DFT results

crystal  space group  method  result
Y₂PdZn₃Ga₄  P-4m2, no. 115  DFT (r2SCAN)  σ_abs/V for a small spherical nanoparticle in water at λ = 400–700 nm 15 μm²/μm³; σ_abs/V for a small spherical nanoparticle in water at λ = 700–1350 nm 5.3 μm²/μm³
Y₂Ru₁₂Si₇  P-6, no. 174  DFT (r2SCAN)  real permittivity ε′ at 633 nm 1.2; imaginary part of the dielectric function at 633 nm 25
Y₃Rh₇P₄  C2/m, no. 12  DFT (r2SCAN)  mean Y Bader volume 13.4 Å³; mean Rh Bader volume 17.0 Å³; mean P Bader volume 15.2 Å³
BaEuZn₂O₂Se₂  P3m1, no. 156  hybrid DFT (HSE06)  calculated electronic band gap 0.82 eV
VMo₂  C2/m, no. 12  DFT (r2SCAN)  formation energy -0.12 eV/atom
Tl2BeI4  P21  r2SCAN+rVV10  formation energy -0.70 eV/atom
PtSeS  P3m1  r2SCAN+rVV10 shifted to the HSE06 gap  calculated excess of the optical onset over the energy gap 0.62 eV; E_onset (direct absorption, α = 10/μm) 1.66 eV; absorption coefficient at 589 nm from direct transitions 56 per μm; photovoltaic efficiency limit of a 0.5 μm film from direct optical transitions 10.4 %
Mg₆Au₅  Immm, no. 71  DFT (r2SCAN)  Mg–Au nearest-neighbor distance 2.77 Å
Ta₄CrRu₃  P4/mmm, no. 123  DFT (r2SCAN)  Ta–Cr nearest-neighbor distance 2.66 Å; Ta–Ru nearest-neighbor distance 2.71 Å
FrTl(SO₄)₂  R-3, no. 148  DFT (r2SCAN)  EFG tensor eigenvalue V_zz for Fr 10.6 ×10²¹ V/m²; η_Q(Fr) 0.00; EFG tensor eigenvalue V_zz for Tl -2.64 ×10²¹ V/m²; η_Q(Tl) 0.00; EFG tensor eigenvalue V_zz for S -2.56 ×10²¹ V/m²; η_Q(S) 0.00
Sc₂ZrCo  Cmcm, no. 63  DFT (r2SCAN)  number of electrons in occupied 3d states per Sc atom 1.8; occupied Sc 3d band center relative to the Fermi level -1.40 eV; number of electrons in occupied 4d states per Zr atom 3.3; occupied Zr 4d band center relative to the Fermi level -1.57 eV; number of electrons in occupied 3d states per Co atom 8.0; occupied Co 3d band center relative to the Fermi level -1.88 eV
Na₂BaCuF₈  P-1, no. 2  DFT (r2SCAN)  ⟨q_Bader⟩(Na) 0.91 e; ⟨q_Bader⟩(Ba) 1.76 e; ⟨q_Bader⟩(Cu) 1.72 e; ⟨q_Bader⟩(F) -0.66 e